First-principles data

DFT (PBEsol) run on Hf2TiNbN4 (I-4m2) (remark: without LO-TO splitting) finished: top optical phonon = 577 cm-1
PET-OMat-S (machine-learned potential) run on LaRuIrB2 (I-4m2) (remark: without LO-TO splitting) finished: top optical phonon = 586 cm-1